Task: estimate the DFT (r2SCAN) result for Sc₂NiAu (No. 123).
Answer: average atomic basin volume of scandium from Bader analysis 11.0 Å³, average atomic basin volume of nickel from Bader analysis 21.4 Å³ and average atomic basin volume of gold from Bader analysis 26.6 Å³

Q: What does r2SCAN+U give for Rb3Cu2F6 (I4/mmm)?
A: The average atomic basin volume of rubidium from Bader analysis is 24.2 Å³, the average atomic basin volume of copper from Bader analysis is 12.4 Å³ and the average atomic basin volume of fluorine from Bader analysis is 14.5 Å³.

Task: estimate the DFT (r2SCAN) result for Sr₃P₂O₂S₆ (No. 164).
Answer: average atomic basin volume of strontium from Bader analysis 19.5 Å³, average atomic basin volume of phosphorus from Bader analysis 7.5 Å³, average atomic basin volume of oxygen from Bader analysis 19.8 Å³ and average atomic basin volume of sulfur from Bader analysis 30.2 Å³

Task: estimate the r2SCAN+rVV10 result for In3PaBr7 (Cm).
Answer: average atomic basin volume of indium from Bader analysis 31.5 Å³, average atomic basin volume of protactinium from Bader analysis 20.8 Å³ and average atomic basin volume of bromine from Bader analysis 37.8 Å³

Task: estimate the DFT (r2SCAN) result for AuBe₁₂ (No. 139).
Answer: average atomic basin volume of gold from Bader analysis 23.1 Å³ and average atomic basin volume of beryllium from Bader analysis 3.6 Å³

Task: estimate the DFT (r2SCAN) result for LaRhCuGaSn (No. 129).
Answer: average atomic basin volume of lanthanum from Bader analysis 22.3 Å³, average atomic basin volume of rhodium from Bader analysis 22.9 Å³, average atomic basin volume of copper from Bader analysis 16.9 Å³, average atomic basin volume of gallium from Bader analysis 18.1 Å³ and average atomic basin volume of tin from Bader analysis 20.6 Å³

Q: What does DFT (r2SCAN) give for Zr2Rh2BiAs (Pm)?
A: The average atomic basin volume of zirconium from Bader analysis is 14.9 Å³, the average atomic basin volume of rhodium from Bader analysis is 21.2 Å³, the average atomic basin volume of bismuth from Bader analysis is 27.0 Å³ and the average atomic basin volume of arsenic from Bader analysis is 22.7 Å³.

Q: What does r2SCAN+U give for Ca5Cr3O13 (P1)?
A: The average atomic basin volume of calcium from Bader analysis is 12.2 Å³, the average atomic basin volume of chromium from Bader analysis is 7.3 Å³ and the average atomic basin volume of oxygen from Bader analysis is 15.4 Å³.

Q: What does DFT (r2SCAN) give for CaNb(BO3)2 (R-3)?
A: The average atomic basin volume of calcium from Bader analysis is 11.9 Å³, the average atomic basin volume of niobium from Bader analysis is 10.4 Å³, the average atomic basin volume of boron from Bader analysis is 1.6 Å³ and the average atomic basin volume of oxygen from Bader analysis is 14.2 Å³.

Task: estimate the DFT (r2SCAN) result for CuGaZrS₃ (No. 63).
Answer: average atomic basin volume of copper from Bader analysis 12.2 Å³, average atomic basin volume of gallium from Bader analysis 20.6 Å³, average atomic basin volume of zirconium from Bader analysis 12.4 Å³ and average atomic basin volume of sulfur from Bader analysis 24.7 Å³

Task: estimate the DFT (r2SCAN) result for PbCd(BO₃)₂ (No. 148).
Answer: average atomic basin volume of lead from Bader analysis 13.5 Å³, average atomic basin volume of cadmium from Bader analysis 14.1 Å³, average atomic basin volume of boron from Bader analysis 1.6 Å³ and average atomic basin volume of oxygen from Bader analysis 13.7 Å³

Q: What does DFT (r2SCAN) give for La₆Au₂In (No. 71)?
A: The average atomic basin volume of lanthanum from Bader analysis is 30.8 Å³, the average atomic basin volume of gold from Bader analysis is 33.3 Å³ and the average atomic basin volume of indium from Bader analysis is 44.6 Å³.